Calculations on Ca₂ZnCrN₄ (space group Pmn2₁, No. 31) with r²SCAN yield an average QTAIM atomic volume of Ca of 12.4 Å3, an average QTAIM atomic volume of Zn of 12.0 Å3, an average QTAIM atomic volume of Cr of 7.7 Å3 and an average QTAIM atomic volume of N of 15.3 Å3.